r2SCAN meta-GGA run on ordered CaGa₀.₂Al₀.₈Si (P6̄m2, no. 187) finished: ωp = 3.58 eV, root-mean-square Fermi velocity = 5.16 ×10⁵ m/s, interconnect figure of merit ρλ = 21.4 ×10⁻¹⁶ Ω m², plasma frequency along the direction where it is lowest = 2.31 eV, Drude plasma energy (maximum over directions) = 4.07 eV, product of resistivity and electron mean free path along the most favourable axis = 17.4 ×10⁻¹⁶ Ω m²
r2SCAN meta-GGA run on Ag₄Mg₈Ba (I4/mmm, no. 139) finished: electronic DOS at the Fermi energy = 0.54 per eV per atom
r2SCAN meta-GGA run on calcium metavanadate (C2/m, no. 12) finished: VB1–VB2 splitting = 0.13 eV
r2SCAN+rVV10 run on DyLa₂Cs₃Se₆ (C2/m, no. 12) (remark: 4f levels left out) finished: distance to the convex hull = 7 meV atom⁻¹, density ρ = 5.28 g cm⁻³